Calculations on Ga on Si's site at the Si core of the basal 90° Shockley partial in SiC [P63mc] (4H polytype, Burgers vector 1/3⟨1-100⟩, line along ⟨11-20⟩, glide plane (0001), core structure: glide set, with the single-period reconstruction, one defect per 12.3 Å of line) with dielectric-dependent r2SCAN hybrid on r2SCAN geometries (remark: the same calculation in r2SCAN missed its lab check in Si) yield a defect–dislocation binding energy for q = -1, positive for attraction of 0.45 eV.